DFT results

Task: estimate the r²SCAN result for ordered Sn0.5GeSi1.5N4 (No. 5) (biaxially strained by -1.6% in the (001) plane).
Answer: lattice constant a 9.327 Å, lattice constant b 6.680 Å, lattice constant c 6.610 Å, density 5.084 g/cm³, mean distance to the nearest neighbour 1.756 Å and shortest distance from Sn to its first shell of neighbours 1.964 Å

When Ni3Al (Pm-3m) at ambient pressure is measured, the density is 7.5 g/cm³.
Q: What does GGA-PBEsol give for trinickel aluminide (No. 225) (under an applied pressure of 12 GPa)?
A: The lattice constant a is 5.498 Å, the density is 8.116 g/cm³, the mean distance to the nearest neighbour is 2.381 Å, the shortest distance from Al to its first shell of neighbours is 2.381 Å, the longest distance from Al to its first shell of neighbours is 2.381 Å and the change in volume is -5.183 %.

Q: What does GGA-PBEsol give for N3 Nb1 Ta1 Ti1 (No. 156)?
A: The lattice constant a is 3.037 Å, the lattice constant c is 7.585 Å, the density is 9.970 g/cm³, the mean distance to the nearest neighbour is 2.144 Å, the shortest distance from Ta to its first shell of neighbours is 2.168 Å and the longest distance from Ta to its first shell of neighbours is 2.172 Å.

Task: estimate the GGA-PBEsol result for Ir1 La2 Sn4 (No. 38) (biaxially strained by +2% in the (010) plane).
Answer: lattice constant a 4.650 Å, lattice constant b 4.511 Å, lattice constant c 17.78 Å, density 8.416 g/cm³, mean distance to the nearest neighbour 2.871 Å and shortest distance from Sn to its first shell of neighbours 2.573 Å